Computed values

Formula & Symmetry & Case & Functional & Remark & Result \\
\hline
tetragonal V$_{3}$WMo$_{4}$ & P4/mmm & neutral tungsten vacancy, 32-atom host supercell & MVS & - & near-Fermi-level density of states (DOS, window half-width ≈ 0.4 eV) 0.758 states/eV per atom \\
monoclinic Sr$_{2}$Pt$_{2}$GaAl & C2/c & neutral aluminum self-interstitial, 24-atom host supercell & r2SCAN & - & near-Fermi-level density of states (DOS, window half-width ≈ 0.4 eV) 0.504 states/eV per atom \\
trigonal Ru$_{3}$Rh$_{2}$Co$_{7}$ & P3m1 & substitutional platinum impurity at the rhodium site (site 2 of 2), x_Pt = 12.5% & AM05 & - & near-Fermi-level density of states (DOS, window half-width ≈ 0.4 eV) 1.180 states/eV per atom; DOS spin polarization near E$_{F}$ -11.87 %; M$_{tot}$ per cell 42.27 Bohr magnetons; maximum site-projected spin moment 1.711 Bohr magnetons \\
Nb3WO6 & P1 & - & r2SCAN & doubtful: the cell's symmetry or starting geometry may have kept it from a lower structure & near-Fermi-level density of states (DOS, window half-width ≈ 0.4 eV) 0.610 states/eV per atom \\
LaFeAl11 & P-1 & neutral Al vacancy (next to 12 Al, 1 Fe and 1 La), 26-atom cell & r2SCAN-L & - & near-Fermi-level density of states (DOS, window half-width ≈ 0.4 eV) 0.466 states/eV per atom \\
orthorhombic Sc$_{6}$Ru$_{5}$Co & Immm & neutral cobalt-on-ruthenium antisite (site 2 of 3), 24-atom host supercell & r2SCAN & - & near-Fermi-level density of states (DOS, window half-width ≈ 0.4 eV) 0.750 states/eV per atom \\
orthorhombic Hf$_{5}$ZrC$_{3}$N$_{3}$ & Amm2 & - & optB88-vdW & - & near-Fermi-level density of states (DOS, window half-width ≈ 0.4 eV) 0.221 states/eV per atom \\
cubic Laves phase lanthanum dialuminide & Fd$\bar{3}$m & - & r2SCAN & - & near-Fermi-level density of states (DOS, window half-width ≈ 0.4 eV) 0.556 states/eV per atom \\
tetragonal PbGe$_{3}$Te$_{12}$ & I4/mmm & - & r2SCAN & - & near-Fermi-level density of states (DOS, window half-width ≈ 0.4 eV) 0.392 states/eV per atom \\
tetragonal HfIrNi$_{2}$Ge$_{2}$ & P4mm & - & r2SCAN & - & near-Fermi-level density of states (DOS, window half-width ≈ 0.4 eV) 0.701 states/eV per atom \\
CaAu10Cu2 & P-1 & neutral Cu-on-Au antisite (10-fold site), 26-atom cell & HSE06 & - & near-Fermi-level density of states (DOS, window half-width ≈ 0.4 eV) 0.227 states/eV per atom \\
monoclinic Sc$_{2}$Mn$_{3}$ZnCd$_{3}$ & Cm & - & r2SCAN+rVV10 & - & near-Fermi-level density of states (DOS, window half-width ≈ 0.4 eV) 0.632 states/eV per atom; mixing enthalpy with respect to Fmmm Sc$_{2}$Mn$_{3}$Zn$_{4}$ and Fmmm Sc$_{2}$Mn$_{3}$Cd$_{4}$ 166.1 meV atom⁻¹ \\
trigonal Cr$_{3}$HfTi$_{2}$N$_{6}$ & P3m1 & - & r2SCAN+rVV10 & - & near-Fermi-level density of states (DOS, window half-width ≈ 0.4 eV) 0.276 states/eV per atom; DOS spin polarization near E$_{F}$ -7.27 %; maximum site-projected spin moment 2.536 Bohr magnetons \\
orthorhombic Y$_{2}$CoIn & Cmcm & - & r2SCAN & - & near-Fermi-level density of states (DOS, window half-width ≈ 0.4 eV) 0.771 states/eV per atom \\
orthorhombic Ti$_{3}$Si & Cmcm & - & mBEEF & doubtful: the cell's symmetry or starting geometry may have kept it from a lower structure & near-Fermi-level density of states (DOS, window half-width ≈ 0.4 eV) 0.941 states/eV per atom \\
tetragonal YRuPO & P4/nmm & - & r2SCAN & - & near-Fermi-level density of states (DOS, window half-width ≈ 0.4 eV) 0.261 states/eV per atom \\
monoclinic Ga$_{3}$AlN$_{3}$As & Cm & substitutional indium impurity at the aluminum site (site 1 of 2), 1 of 4 replaced & LDA & - & near-Fermi-level density of states (DOS, window half-width ≈ 0.4 eV) 0.048 states/eV per atom \\
hexagonal Hf$_{2}$Zr$_{3}$Sb$_{3}$ & P6$_{3}$/mcm & neutral antimony-on-zirconium antisite, 32-atom host supercell & PBEsol & - & near-Fermi-level density of states (DOS, window half-width ≈ 0.4 eV) 0.638 states/eV per atom \\
trigonal TiMoSe$_{2}$Te$_{2}$ & P3m1 & substitutional sulfur impurity at the selenium site (site 4 of 4), 1 of 12 replaced & MN15-L & - & near-Fermi-level density of states (DOS, window half-width ≈ 0.4 eV) 0.404 states/eV per atom \\
Sc3Ru2IrAl3 & P-62m & neutral Sc vacancy, 27-atom cell & HISS & - & near-Fermi-level density of states (DOS, window half-width ≈ 0.4 eV) 0.448 states/eV per atom \\
orthorhombic Ta$_{4}$Ga$_{2}$N & Pbam & - & PBEsol & - & near-Fermi-level density of states (DOS, window half-width ≈ 0.4 eV) 0.395 states/eV per atom \\
cubic PdAl$_{2}$ & Fm$\bar{3}$m & - & r2SCAN+D3(BJ)-ATM+SOC & doubtful & near-Fermi-level density of states (DOS, window half-width ≈ 0.4 eV) 0.328 states/eV per atom \\
Mn13Si3 & Pm-3m & neutral Mn vacancy (site 1 of 4), 32-atom cell & PBEsol & doubtful & near-Fermi-level density of states (DOS, window half-width ≈ 0.4 eV) 1.239 states/eV per atom; DOS spin polarization near E$_{F}$ 35.51 %; M$_{tot}$ per cell 5.778 Bohr magnetons; maximum site-projected spin moment 2.078 Bohr magnetons \\
orthorhombic RuCoAl$_{2}$ & Pmm2 & neutral ruthenium vacancy (next to 8 Al), 24-atom host supercell & MS-PBEl & - & near-Fermi-level density of states (DOS, window half-width ≈ 0.4 eV) 0.458 states/eV per atom \\
hexagonal NbAu$_{2}$ & P6/mmm & substitutional palladium impurity at the niobium site, 1 of 9 replaced & HSE06 & - & near-Fermi-level density of states (DOS, window half-width ≈ 0.4 eV) 0.313 states/eV per atom \\
epsilon-trinickel nitride & - & substitutional oxygen impurity at the nitrogen site, 1 of 6 replaced & PBEsol & - & near-Fermi-level density of states (DOS, window half-width ≈ 0.4 eV) 0.723 states/eV per atom \\
cubic MgZrRhZn & F$\bar{4}$3m & neutral zirconium-on-zinc antisite, 32-atom host supercell & TASK & - & near-Fermi-level density of states (DOS, window half-width ≈ 0.4 eV) 0.555 states/eV per atom \\
Rh3Te8 & R-3 & Se substituting for Te (4-fold site), 1 in 24 & PBEsol & - & near-Fermi-level density of states (DOS, window half-width ≈ 0.4 eV) 0.351 states/eV per atom \\
hexagonal Ti$_{2}$Cu$_{3}$Al & P6$_{3}$/mmc & - & AM05 & - & near-Fermi-level density of states (DOS, window half-width ≈ 0.4 eV) 0.962 states/eV per atom; DOS spin polarization near E$_{F}$ 17.43 %; maximum site-projected spin moment 0.935 Bohr magnetons \\
Ta3Ru & P4/mmm & - & HSE06 & - & near-Fermi-level density of states (DOS, window half-width ≈ 0.4 eV) 0.320 states/eV per atom \\
orthorhombic Nb$_{2}$Pd$_{4}$InGa & Pmmm & - & SOGGA & - & near-Fermi-level density of states (DOS, window half-width ≈ 0.4 eV) 0.661 states/eV per atom \\
AgCu2BiSe4 & Fmm2 & - & r2SCAN+D3(BJ)-ATM & - & near-Fermi-level density of states (DOS, window half-width ≈ 0.4 eV) 0.561 states/eV per atom \\